Computed values

Calculations on SnMn₂CdO₆ (R3) with PBEsol+DMFT yield a calculated band gap of 2.44 eV.
With PBEsol, we obtain for TlBiF₆ (R3̄) (remark: without LO-TO splitting) a top zone-centre optical mode of 503 cm⁻¹.
With r2SCAN, we obtain for Nb2CuCS2 (P3m1) (-1.5% biaxial strain in the (11-20) plane, other dimensions held) a mean nearest-neighbour (NN) spacing of 2.197 angstrom, a shortest Cu–X distance (X in the first shell) of 2.144 angstrom and a maximum first-shell Cu–neighbour separation r_max of 2.269 angstrom.
With PET-OMat-S (machine-learned potential), we obtain for diiron silicide (P3̄m1) (remark: without LO-TO splitting) a top zone-centre optical mode of 364 cm⁻¹.
Calculations on NbCo4Ga (F-43m) with PBEsol yield a V/N of 11.8 Å3/atom.
Calculations on Al₃NiCoRu (P4mm) (-1% biaxial strain parallel to (110)) with WC yield a DOS within ~0.2 eV of EF of 0.389 states/eV per atom.
With TPSSh, we obtain for Ga₃AlTe₆ (P1) (remark: doubtful: it includes the strain energy of another functional's geometry) an E_mix (ref. Al₂Te₃ and Ga₂Te₃, both Imm2) of 0.343 meV/atom.
Calculations on ZrHfS₂Te₂ (P3̄m1) with r²SCAN+rVV10 yield a lowest optical phonon frequency at Γ (imaginary shown as negative) of 25.42 cm⁻¹.
With PET-OMAD-S (machine-learned potential), we obtain for AlIn₃P₂Sb₂ (Cmm2) a VRH shear modulus G of 23.73 GPa, a Young's modulus (Voigt–Reuss–Hill average) of 62.08 GPa, a Poisson's ratio from the Hill-averaged bulk and shear moduli of 0.308, a Vickers hardness predicted by an empirical model of 3.583 GPa, an isotropic aggregate VP of 4.151 km/s and an isotropic aggregate VS of 2.185 km/s.
Calculations on PtSr₃O₄ (I4/mmm) with PBEsol yield a V/N of 15.4 Å3/atom.
Calculations on Au2S (Pn-3m) (at 2 GPa) with M05-2X yield a calculated band gap of 5.23 eV.
With r2SCAN, we obtain for FrRbAg2Te2 (P-3m1) (+3.38% shear strain between [11-20] and [1-100]) a strain energy of 2.258 meV/atom and a tangential stress of 0.582 GPa.
With r2SCAN, we obtain for CoIrRuNb (Pmmm) (under an applied pressure of 3 GPa) a maximum first-shell Ru–neighbour separation r_max of 2.694 angstrom and a dilatation ΔV/V of -0.998 %.
Calculations on Ga₂AgCuBr₈ (C2) (under an applied pressure of 3 GPa) with r2SCAN yield a static relative permittivity of 5.5.
Calculations on In5P4Sb (R3m) with PET-OMat-S (machine-learned potential) yield a ΔEf of -0.17 eV per atom.
With PBEsol, we obtain for AlMg (Cmcm) a V/N of 19.3 Å3/atom.
With PET-OMAD-S (machine-learned potential), we obtain for In₂AgCa (R3m) a V/N of 25.2 Å3/atom.
With r2SCAN, we obtain for In₂Ag₄CaSr₅ (C2/m) a ΔEf of -0.34 eV per atom.
With HSE06, we obtain for Ga₂InN₃ (I4̄m2) (uniaxial ε_[001] = +3%, ε⊥ = 0) a calculated minimum direct band gap of 1.595 eV.
With PBEsol, we obtain for europium oxychloride (R3̄m) a magnetic moment of 2.00 μ_B/atom.
With rMS-RPBEl, we obtain for Al₃AuRu₂ (P4/mmm) (remark: doubtful: it includes the strain energy of another functional's geometry) a ΔEf of -0.71 eV per atom.
Calculations on chromium monoboride (Cmcm) ([001], [010] shear strain component = +1.5%) with r2SCAN (remark: without LO-TO splitting) yield a top zone-centre optical mode of 837 cm⁻¹.
With HSE06, we obtain for AlTiIrW (F4̄3m) (same cell size and shape as NbIrTiAl) a magnetic moment of 0.49 μ_B/atom.
With PET-MAD-S 1.6 (machine-learned potential), we obtain for SnGe5N8 (F-43m) a V/N of 10.4 Å3/atom.